{"formula": "RbLiTa₂O₆", "sg": "Pmm2", "xc": "DFT (PBEsol)", "remark": "without LO-TO splitting", "highest-frequency Γ mode without LO–TO splitting [1/cm]": 842}
{"formula": "CaO₂ (calcium dioxide)", "sg": "Immm", "case": "pressurized to 10 GPa", "xc": "GLLB-SC", "calculated lowest direct band-gap energy E_dir [eV]": 4.727}